Formula, Case, Method, Remark, "ΔEB(In 1s, initial state) with respect to the pristine-film In average [eV]", Initial-state ΔBE(In 1s) vs. the same atom without the defect [eV]
amorphous InGaZnO4 (cooled at 3 K/ps), "In atom (bonded to 5 O; 3.20 Å from the defect) at an O vacancy holding one H (charge -1; as H on metal; the missing O was bonded to 1 In and 2 Ga; nearest metals Ga at 1.6 Å, In at 1.6 Å, Ga at 2.2 Å, In at 3.1 Å and Ga at 3.6 Å)", r²SCAN, "not checked against measurements; a learned potential made the glass; metals trap two of the electrons, and in HSE06 such forms are almost never as stable as charge +1; without the cell's charged background, about 0.2 eV higher per unit of positive charge; with the core hole its sign may differ", 0.03, -0.01